Computed values

With r2SCAN meta-GGA, we obtain for BiTi8O7 (Cmmm, no. 65) a percent change of axes for 1 percent of volume (a) of 0.27, a percent change of axes for 1 percent of volume (b) of 0.35 and a percent change of axes for 1 percent of volume (c) of 0.38.

Calculations on tetragonal Cr5Si3 with r2SCAN meta-GGA (remark: In frozen waves, with the same functional and other k-points, the mode nearest to the one at 97 cm⁻¹ lies at 126, so that frequency is doubtful) yield a percent change of axes for 1 percent of volume (a) of 0.32 and a percent change of axes for 1 percent of volume (c) of 0.36.

With r2SCAN meta-GGA, we obtain for wurtzite-stannite Cu2HgSiSe4 a percent change of axes for 1 percent of volume (a) of 0.34, a percent change of axes for 1 percent of volume (b) of 0.38 and a percent change of axes for 1 percent of volume (c) of 0.29.

With r2SCAN meta-GGA, we obtain for ZrP2S6 (P42/m) a percent change of axes for 1 percent of volume (a) of 0.45 and a percent change of axes for 1 percent of volume (c) of 0.10.

Calculations on Sr3Ga2O6 (I4/mmm) with r2SCAN meta-GGA yield a percent change of axes for 1 percent of volume (a) of 0.31 and a percent change of axes for 1 percent of volume (c) of 0.39.

Calculations on Hf2ZrC2 (R-3m, no. 166) with r2SCAN meta-GGA yield a percent change of axes for 1 percent of volume (a) of 0.30 and a percent change of axes for 1 percent of volume (c) of 0.40.

Calculations on YPt4In4 (P63/mmc, no. 194) with r2SCAN meta-GGA yield a percent change of axes for 1 percent of volume (a) of 0.33 and a percent change of axes for 1 percent of volume (c) of 0.34.

With r2SCAN meta-GGA, we obtain for W5N6 (P63/mcm) a percent change of axes for 1 percent of volume (a) of 0.34 and a percent change of axes for 1 percent of volume (c) of 0.32.